ZnMnO3 in R-3, (0001) surface, slab: large | the study of adsorption in HSE06 (starting from r2SCAN's structures) | adsorption energy of H2O by HSE06 -0.65 eV | adsorption energy of NH3 by HSE06 -0.73 eV
ZrIn3Sc2CuNa4S12 in C2/m, (001) facet, slab: large | the study of adsorption in HSE06 (starting from r2SCAN+rVV10's structures) | adsorption energy of H2O by HSE06 -0.53 eV
WRhYO6 in Pna21, (310) facet | the study of adsorption in HSE06 (starting from r2SCAN's structures) | adsorption energy of H2O by HSE06 -1.52 eV | adsorption energy of NH3 by HSE06 -2.10 eV | adsorption energy of H2O less that of NH3 by HSE06 0.58 eV